HSE06, as a correction to r2SCAN+rVV10 run on Cd2TeBr3 (P21/c, monoclinic), (10-2) facet finished: ionisation energy by HSE06 = 7.22 eV, electron affinity by HSE06 = 4.18 eV
HSE06, as a correction to r2SCAN+rVV10 run on Ag2CdSiTe4 (I-42m), (102) surface finished: ionisation energy by HSE06 = 5.40 eV, electron affinity by HSE06 = 4.16 eV
HSE06, as a correction to r2SCAN+rVV10 run on GdInO3 (gadolinium indate) (P63cm, hexagonal), (11-20) facet finished: ionisation energy by HSE06 = 6.58 eV, electron affinity by HSE06 at the most stable face = 3.12 eV
HSE06, as a correction to r2SCAN+rVV10 run on Cs3BP2 (C2/c, monoclinic), (11-1) facet (remark: about 0.7 eV less on a face of like energy) finished: ionisation energy by HSE06 = 3.08 eV, electron affinity by HSE06 = 0.55 eV
HSE06, as a correction to r2SCAN+rVV10 run on HgBeTe2 (I-42d), (110) surface finished: ionisation energy by HSE06 = 5.41 eV, electron affinity by HSE06 at the most stable face = 3.52 eV
HSE06, as a correction to r2SCAN+rVV10 run on Gd6WO12 (R-3), (0001) surface finished: ionisation energy by HSE06 = 6.80 eV, electron affinity by HSE06 at the most stable face = 2.45 eV
HSE06, as a correction to r2SCAN+rVV10 run on Bi2S3 (Pnma), (100) surface finished: ionisation energy by HSE06 = 6.00 eV, electron affinity by HSE06 at the most stable face = 4.14 eV
HSE06, as a correction to r2SCAN+rVV10 run on zircon-type scandium vanadate, (110) facet, atoms: as cut, against: InP finished: ionisation energy by HSE06 = 8.77 eV, electron affinity by HSE06 = 4.60 eV
HSE06, as a correction to r2SCAN+rVV10 run on Sr2CaZr3O9 (P4/mmm), (110) surface, atoms: as cut, against: water finished: ionisation energy by HSE06 = 9.25 eV, electron affinity by HSE06 = 4.37 eV
HSE06, as a correction to r2SCAN+rVV10 run on Bi2Pb3Te6 (R-3m, rhombohedral), (0001) facet finished: ionisation energy by HSE06 = 5.29 eV, electron affinity by HSE06 = 4.29 eV
HSE06, as a correction to r2SCAN+rVV10 run on GdO(NO3) (Aem2), (010) surface finished: ionisation energy by HSE06 = 8.56 eV, electron affinity by HSE06 = 3.85 eV
HSE06, as a correction to r2SCAN+rVV10 run on In3AgSb2Te2 (P-4m2, tetragonal), (001) facet finished: ionisation energy by HSE06 = 5.07 eV, electron affinity by HSE06 at the most stable face = 4.45 eV